Simulation summary

Formula, Symmetry, Case, Method, Result
FeCo6Pt7, C2/m, under biaxial strain of +3% in the (001) plane, EAM (force field), strain-induced change in total energy 18.32 meV/atom; mean in-plane stress σ_∥ (positive = tensile) 7.329 GPa
BaAg2SiO3Se, Cmm2, under biaxial strain of -2% in the (100) plane, PBEsol, strain-induced change in total energy 3.962 meV/atom; mean in-plane stress σ_∥ (positive = tensile) -1.854 GPa
Co9ZnGa2, P4/mmm, under biaxial strain of -1.5% in the (001) plane, CHGNet 0.3.0 (machine-learned potential), strain-induced change in total energy 2.007 meV/atom; mean in-plane stress σ_∥ (positive = tensile) -1.904 GPa
RuAl2, I4/mmm, under biaxial strain of -0.75% in the (100) plane, SG4, strain-induced change in total energy 1.713 meV/atom; mean in-plane stress σ_∥ (positive = tensile) -2.577 GPa
Ir3Sn4, C2/m, -2.4% [100] uniaxial strain, PET-OMAD-S (machine-learned potential), strain-induced change in total energy 5.528 meV/atom; σ_uniaxial (tensile > 0) -3.640 GPa
MgAg2SnSe4, I-42m, +0.75% biaxial strain in the (110) plane, PBEsol, strain-induced change in total energy 0.579 meV/atom; mean in-plane stress σ_∥ (positive = tensile) 0.520 GPa
TaNi7, Fm-3m, "+3% uniaxial strain along [110], other dimensions held", SevenNet-0 (machine-learned potential), strain-induced change in total energy 9.423 meV/atom; σ_uniaxial (tensile > 0) 8.261 GPa
Sr3Mg2Ag2Bi4, P-3m1, +2.4% biaxial strain in the (0001) plane, r²SCAN, strain-induced change in total energy 11.03 meV/atom; mean in-plane stress σ_∥ (positive = tensile) 2.294 GPa
MoAu5, P-62m, under biaxial strain of -1% in the (0001) plane, MACE-MPA-0 (machine-learned potential), strain-induced change in total energy 2.238 meV/atom; mean in-plane stress σ_∥ (positive = tensile) -2.102 GPa
Ba2TiSnO6, Fm-3m, -2.25% biaxial strain in the (001) plane, rigid-ion Morse (force field), strain-induced change in total energy 11.09 meV/atom; mean in-plane stress σ_∥ (positive = tensile) -6.146 GPa
Y6ScGaN8, P2/m, under biaxial strain of -3% in the (001) plane, MACE-MPA-0 (machine-learned potential), strain-induced change in total energy 29.74 meV/atom; mean in-plane stress σ_∥ (positive = tensile) -12.15 GPa
purple gold (AuAl2), -, under biaxial strain of -2% in the (111) plane, EAM (force field), strain-induced change in total energy -9.985 meV/atom; mean in-plane stress σ_∥ (positive = tensile) 2.703 GPa